First-principles data

[ωB97X-D3(BJ)] gaseous SiCl3(OPh)⁻, doublet, anion of: trichloro(phenoxy)silane: maximum Cl-Si-O angle = 106 deg
[ωB97X-D3(BJ)] gaseous SiCl3(OSiH3)⁻, doublet, anion of: trichloro(siloxy)silane: largest Cl-Si-O angle (at the central atom) = 104 degrees
[ωB97X-D3(BJ)] gaseous SiCl3(OiPr), name: trichloro(isopropoxy)silane: maximum Cl-Si-O angle = 111 deg
[ωB97X-D3(BJ)] gaseous SiCl3(OPh)⁺, doublet, cation of: trichloro(phenoxy)silane: maximum Cl-Si-O angle = 107 deg